When an O atom (bonded to 1 Ga and 2 Zn; 3.13 Å from the defect) at interstitial H (charge -1; as a hydroxyl; nearest metals Zn at 2.5 Å, Zn at 2.5 Å, Zn at 2.7 Å, Zn at 3.2 Å and Zn at 3.6 Å) in InGaZnO₄ (amorphous, low density, 5.53 g/cm³) is calculated with r²SCAN (remark: not checked against measurements; a learned potential made the glass; it may ionize in a larger cell; metals trap two of the electrons, and in HSE06 such forms are almost never as stable as charge +1; includes a lasting rearrangement of the glass; without the cell's charged background, about 0.2 eV higher per unit of positive charge; with the core hole its sign may differ), the initial-state O 1s binding-energy shift (relative to its element's mean in the defect-free film) is -0.53 eV and the initial-state O 1s binding-energy shift (relative to the same atom without the defect) is -0.07 eV.